| crystal | space group | case | functional | remark | density of states within about 0.2 eV of the Fermi level [states/eV per atom] |
|---|---|---|---|---|---|
| Bi2PTi6 | P-62m | (10-10) surface plane, 18.8 Å thin film | DFT-PBEsol | - | 0.906 |
| CaIrSn | P4/nmm | (100) surface plane, 11.0 Å thin film | TASK | - | 0.420 |
| N2VZr2 | C2/m | - | DFT (LDA) | - | 0.425 |
| Al5Ga | P-6m2 | (11-20) surface plane, 7.1 Å thin film | HISS+SOC | doubtful | 0.440 |